DFT results

DFT (r2SCAN) run on Ga₅BAs₆ [Pm, No. 6] finished: mean nearest-neighbour (NN) spacing = 2.325 Å, unit cell dimension a = 6.780 Å, lattice constant b = 3.907 Å, unit-cell parameter c = 9.576 Å, lattice parameter β (conventional cell) = 90.26 deg, average distance from Ga to its 4 nearest neighbors = 2.436 Å
r2SCAN+rVV10 run on TiMnSe₄ [C2/m, No. 12], nanosheet, 1 monolayer finished: mean nearest-neighbour (NN) spacing = 2.502 Å, thickness between the outermost atoms = 3.018 Å, unit cell dimension a = 3.532 Å, lattice constant b = 6.071 Å
DFT (r2SCAN) run on LaRu₂Ge₂(100) surface [I4/mmm, No. 139], 6.4 Å slab finished: mean nearest-neighbour (NN) spacing = 2.580 Å, film thickness measured between the outermost atomic centers = 4.346 Å, shortest nearest-neighbor distance = 2.379 Å
DFT (PBEsol) run on YCuP, (112̄0) thin film, ~8 Å thick, indexed on the ordered crystal's axes, outermost Cu replaced by Au finished: mean nearest-neighbour (NN) spacing = 2.471 Å, thickness between the outermost atoms = 6.584 Å, substituent–host NN distance in the slab = 2.455 Å
DFT (r2SCAN) run on PtNi₃(101̄0) surface [R3̄m, No. 166], 6.0 Å slab finished: mean nearest-neighbour (NN) spacing = 2.428 Å, film thickness measured between the outermost atomic centers = 5.968 Å, shortest nearest-neighbor distance = 2.351 Å
DFT (r2SCAN) run on Si4C [R-3m], (11-20) surface, 7.0 Å film finished: mean nearest-neighbour (NN) spacing = 2.047 Å, film thickness measured between the outermost atomic centers = 6.655 Å, shortest nearest-neighbor distance = 1.817 Å
DFT (PBEsol) run on Fe₃Sn(101̄0) surface [P6₃/mmc, No. 194], 9.3 Å slab finished: mean nearest-neighbour (NN) spacing = 2.451 Å, film thickness measured between the outermost atomic centers = 7.933 Å, shortest nearest-neighbor distance = 2.342 Å
DFT (r2SCAN) run on AgCo2NiF8 [Cmmm], (100) surface, 9.9 Å film (remark: not the ground state) finished: mean nearest-neighbour (NN) spacing = 1.971 Å, film thickness measured between the outermost atomic centers = 9.213 Å, shortest nearest-neighbor distance = 1.878 Å